Within r2SCAN, Cu3Ru4O12 in Im-3 (wavelength: 633, thickness: 10) is found to have a lowest plasma energy ħω_p over all polarisations of 2.70 eV, a second-largest principal plasma energy ħω_p as a fraction of the largest of 1, a spectral reflectance at 633 nm of 29 %, a plasmonic quality factor −ε<sub>1</sub>/ε<sub>2</sub> at 633 nm of 0.00, a L* of 60 and an a* (CIE 1976 L*a*b*) of -2.
LiHfON in I4<sub>1</sub>md, no. 109 was studied in r²SCAN+rVV10, where its density ρ equals 8.23 g cm⁻³, its E<sub>hull</sub> (compound itself excluded from the hull) equals 28 meV atom⁻¹ and its E<sub>coh</sub> equals 6.40 eV atom⁻¹.
The (100) surface of C15 ScAl2 in Fd-3m was studied in r2SCAN, where its vacuum work function equals 3.6 eV.
Within HSE06, KMgP3O9 in P-6c2 is found to have a calculated minimum direct band gap of 7.23 eV.
Nd<sub>4</sub>GeSe<sub>3</sub> in I4/mmm, no. 139 was studied in r2SCAN, where its density ρ equals 6.78 g cm⁻³, its E<sub>hull</sub> (compound itself excluded from the hull) equals -5 meV atom⁻¹ and its DOS at the Fermi level equals 0.35 per eV per atom.
Within r2SCAN, the TiNbRe<sub>2</sub> (221) surface in Fm-3m, no. 225 is found to have a vacuum work function of 4.2 eV.
Within the study of doping limits (r²SCAN+rVV10, against HSE06's band edges), CsICl2 in R-3m is found to have an n-type dopability limit below the conduction-band minimum (CBM) of 1.155 eV.
Within r2SCAN, the TiMn<sub>2</sub> (21-30) surface in P6<sub>3</sub>/mmc, no. 194 is found to have a surface energy of 2.2 J m-2.
Within r²SCAN+rVV10, TaW<sub>7</sub>Se<sub>16</sub> in P-6m2, no. 187 is found to have a density ρ of 9.11 g cm⁻³, an E<sub>hull</sub> (compound itself excluded from the hull) of 5 meV atom⁻¹, an E<sub>coh</sub> of 5.25 eV atom⁻¹ and a DOS at the Fermi level of 0.19 per eV per atom.
LaTiSbO<sub>6</sub> in P312, no. 149 was studied in HSEsol, where its calculated band gap equals 4.8 eV.
The sulfur interstitial (S<sub>i</sub>) in CaCu<sub>6</sub>O<sub>8</sub> in Fm-3m, no. 225 was studied in r2SCAN, where its lattice volume expansion due to a single sulfur interstitial equals 63.1 Å³ and its difference in total cell magnetic moment (with minus without one interstitial S atom) equals 2.12 μB.
The (010) surface of Ga2V3O8 in C2/c was studied in r²SCAN+U, where its anion-site hydrogen adsorption energy ΔE<sub>ads</sub> equals -0.69 eV.